DFT results

When monoclinic Ag₁₀FeCu₅ [Cm] (dopants on nearby sites) is calculated with DFT-r2SCAN, the shortest Fe–Fe distance is 2.339 angstrom. When tetragonal Cd₂₅Fe₂S₂₇ [I4mm] (middle dopant–dopant configuration) is calculated with DFT-r2SCAN, the shortest Fe–Fe distance is 5.863 angstrom. We ran DFT-r2SCAN on monoclinic Ti₄Ag₂Al₉Fe [Cm] (dopants on nearby sites) and found that its shortest Fe–Fe distance is 2.693 angstrom. We ran DFT-r2SCAN on monoclinic FeW₇B₄ [C2/m] (dopants on nearby sites) and found that its shortest Fe–Fe distance is 2.529 angstrom.